Simulation summary

ωB97X-D3(BJ) run on gaseous SbEtCl2⁺, doublet, cation of: dichloro(ethyl)antimony finished: Sb–C interatomic distance (central atom to ligand) = 2.228 angstrom, Sb–Cl interatomic distance (central atom to ligand) = 2.260 angstrom, minimum bond angle θ(C–Sb–Cl) = 104 degrees, maximum C-Sb-Cl angle = 105 degrees, Cl–Sb–Cl angle = 102 degrees
PBE0-D3(BJ) run on gaseous SbMe2I finished: R(Sb-C), central atom-ligand = 2.150 angstrom, R(Sb-I), central atom-ligand = 2.735 angstrom, q(Sb) of the central atom, IAO = 0.72 e, net Bader charge on the Sb center = 1.07 e
ωB97X-D3(BJ) run on gaseous SbEt3, name: triethylantimony finished: Sb–C interatomic distance (central atom to ligand) = 2.153 angstrom, C–Sb–C angle = 96 degrees